First-principles data

Calculations on substitutional Sb on the Ti site (SbTi) in tetragonal Hf2TiSiO8 (space group I-4m2) (1/4 substitution) with MS1 (remark: doubtful: it includes the strain energy of another functional's geometry) yield a substitution energy E_sub of 7.58 eV.

With r2SCAN+rVV10, we obtain for substitutional Ni on the Si site (NiSi) in β-Lu2Si2O7 (1/6 substitution) (remark: doubtful: it includes the strain energy of another functional's geometry) a substitution energy E_sub of 8.97 eV.

Calculations on substitutional Sn on the In site (SnIn) in hexagonal Mg4Pt2InAl intermetallic (space group P-6m2) (1/4 substitution) with vdW-DF (remark: doubtful: it includes the strain energy of another functional's geometry) yield a substitution energy E_sub of -0.02 eV.

Calculations on Sb substituting for Se (next to 3 Hf) in HfZrSe2Te2 (space group P-3m1) (1 in 16) with rVV10 yield a substitution energy E_sub of 2.08 eV.

With PBEsol, we obtain for substitutional S on the As site (SAs) in ZB InAs (1/16 substitution) (remark: doubtful) a substitution energy E_sub of -0.39 eV.

With MS0, we obtain for Li substituting for Mg (site 1 of 2) in CaMg6Y (space group P4/mmm) (1 in 24) (remark: doubtful: it includes the strain energy of another functional's geometry) a substitution energy E_sub of 0.17 eV.

Calculations on substitutional Se on the Te site (SeTe) (site 1 of 2) in monoclinic tin telluride (Sn5Te6) (space group C2/m) (1/18 substitution) with LDA (remark: doubtful: it includes the strain energy of another functional's geometry) yield a substitution energy E_sub of -0.20 eV.

Calculations on substitutional Ca on the Ba site (CaBa) in rhombohedral barium osmium fluoride (BaOsF6) (space group R-3m) (1/4 substitution) with PET-OMat-S (machine-learned potential) yield a substitution energy E_sub of 1.22 eV.

Calculations on substitutional S on the As site (SAs) in tetragonal CuGa3As2Se2 (space group P-4m2) (1/8 substitution) with AM05 (remark: doubtful: it includes the strain energy of another functional's geometry) yield a substitution energy E_sub of 0.30 eV.

Calculations on a substitutional W dopant (WCo) in fcc Co (1/27 substitution) with r²SCAN yield a substitution energy E_sub of 1.42 eV.

Calculations on substitutional B on the Se site (BSe) (site 3 of 3) in monoclinic zirconium selenide (ZrSe3) (space group P21/m) (1/24 substitution) with rVV10 yield a substitution energy E_sub of 3.80 eV.

With r²SCAN, we obtain for Zn substituting for Pd (next to 7 Ge and 1 Pd) in Pd3Ge4 (space group R-3m) (1 in 12) a substitution energy E_sub of 1.16 eV.

With SevenNet-l3i5 (machine-learned potential), we obtain for substitutional Tl on the In site (TlIn) (site 1 of 2) in tetragonal HfTiNi2Cu2In2 (space group P-4m2) (1/8 substitution) a substitution energy E_sub of 0.79 eV.

Calculations on substitutional Co on the Cu site (CoCu) in cubic AgCuAl6 intermetallic (space group Fm-3m) (1/4 substitution) with r²SCAN yield a substitution energy E_sub of -0.19 eV.

Calculations on substitutional Ru on the Ir site (RuIr) (next to 12 Ir) in cubic NbIr7 intermetallic (space group Fm-3m) (1/28 substitution) with r²SCAN (remark: doubtful) yield a substitution energy E_sub of -0.26 eV.

Calculations on substitutional In on the Mg site (InMg) in tetragonal Mg4CuGa intermetallic (space group I422) (1/16 substitution) with r2SCAN+SOC yield a substitution energy E_sub of -0.09 eV.

Calculations on substitutional Bi on the Si site (BiSi) in tetragonal Mg2SiTe4 (space group I-42m) (1/8 substitution) with HSE06 (remark: doubtful: it includes the strain energy of another functional's geometry) yield a substitution energy E_sub of 1.01 eV.

With PET-OMat-S (machine-learned potential), we obtain for substitutional Br on the Se site (BrSe) in hexagonal potassium copper selenide (KCuSe) (space group P63/mmc) (1/8 substitution) a substitution energy E_sub of 0.65 eV.

Calculations on substitutional Cl on the Se site (ClSe) (site 7 of 7) in a sheet of ordered SnS0.25Se1.75 (1/21 substitution) with PBEsol (remark: doubtful) yield a substitution energy E_sub of -0.93 eV.

Calculations on substitutional Hf on the Nb site (HfNb) in triclinic Ti3Nb2Ru5 intermetallic (space group P-1) (1/6 substitution) with vdW-DF3-opt2 (remark: doubtful: it includes the strain energy of another functional's geometry) yield a substitution energy E_sub of -1.07 eV.

Calculations on substitutional Ga on the Bi site (GaBi) (site 1 of 2) in triclinic BiTaO4 (1/4 substitution) with HSE06 yield a substitution energy E_sub of -0.97 eV.

With GAM, we obtain for substitutional Fe on the Mn site (FeMn) in rhombohedral manganese chromium gallium sulfide (Mn2Cr3GaS8) (space group R-3m) (1/4 substitution) (remark: doubtful: it includes the strain energy of another functional's geometry) a substitution energy E_sub of 1.37 eV.

Calculations on substitutional Al on the Cu site (AlCu) in tetragonal barium copper zinc oxide (Ba2CuZnO4) (space group P4/mmm) (1/4 substitution) with PBEsol yield a substitution energy E_sub of -4.34 eV.

With r2SCAN+rVV10, we obtain for substitutional B on the N site (BN) in epsilon-Co3N (1/6 substitution) (remark: doubtful: it includes the strain energy of another functional's geometry) a substitution energy E_sub of -0.19 eV.

Calculations on substitutional Hf on the Zr site (HfZr) in trigonal yttrium zirconium silicide (Y4ZrSi3) (space group P-31m) (1/4 substitution) with PBEsol yield a substitution energy E_sub of 0.16 eV.

With PET-OMat-S (machine-learned potential), we obtain for substitutional Lu on the Np site (LuNp) in tetragonal NpCuPO (space group P4/nmm) (1/8 substitution) a substitution energy E_sub of -1.11 eV.

With r2SCAN+rVV10, we obtain for Br substituting for Se (site 7 of 10) in ZrSnPt3Se10 (space group P3m1) (1 in 30) a substitution energy E_sub of 0.42 eV.

Calculations on substitutional Te on the Sb site (TeSb) in half-Heusler ThRhSb (1/8 substitution) with PET-OMat-S (machine-learned potential) yield a substitution energy E_sub of -0.07 eV.

With PBEsol, we obtain for substitutional Ni on the Ir site (NiIr) (site 1 of 2) in orthorhombic yttrium iridium rhodium boride (Y2Ir4RhB4) (space group Fmmm) (1/12 substitution) a substitution energy E_sub of 0.78 eV.

Calculations on substitutional B on the C site (BC) (site 1 of 3) in orthorhombic yttrium carbide (Y4C5) (space group Pbam) (1/20 substitution) with SevenNet-l3i5 (machine-learned potential) yield a substitution energy E_sub of 0.80 eV.

Calculations on substitutional Pt on the Ru site (PtRu) in tetragonal Zr2RuZn intermetallic (space group P4/mmm) (1/8 substitution) with HSE06 yield a substitution energy E_sub of 0.04 eV.

With PET-OMat-S (machine-learned potential), we obtain for substitutional Zr on the Ga site (ZrGa) (site 1 of 3) in rhombohedral gallium telluride (Ga7Te10) (space group R32) (1/14 substitution) a substitution energy E_sub of 0.46 eV.